DFT results

Calculations on orthorhombic CdMnS2 (Pmm2) with GW (G₀W₀@HSE06) (remark: not the ground state) yield a theoretical band gap of 1.98 eV. In experiments on Mn0.5Cd0.5S (alloy), the optical gap is 2.24 eV (powder, direct-gap plot, (αhν)^2, diffuse reflectance Tauc plot). Calculations on cubic LiLaPtSn (F-43m) with sX-LDA yield a theoretical band gap of 0.32 eV. With RS-DDH, we obtain for B4 magnesium selenide (under biaxial strain of -2.4% in the (10-10) plane) a theoretical band gap of 4.11 eV. As measured, unstrained MgSe (zinc blende, F-43m) has a band gap of 4.05 eV (300 K). With HSEsol, we obtain for tetragonal LaZr2Ga2 (I4/mmm) a theoretical band gap of 0.00 eV. Calculations on orthorhombic tridymite (SiO2) (C2221) (+1% biaxial strain in the (100) plane) with HSE06 yield a theoretical band gap of 7.30 eV. In the lab, unstrained SiO2 (amorphous, fused silica) shows a band gap of 9.0 eV (298 K). With LDA+SOC, we obtain for tetragonal MoPt2Cu (P4/mmm) a theoretical band gap of 0.00 eV. With HSE06, we obtain for trigonal MgSnS2 (P3m1) a theoretical band gap of 2.16 eV. With HSE06, we obtain for TiZrSnSe6 (R3) a theoretical band gap of 0.54 eV.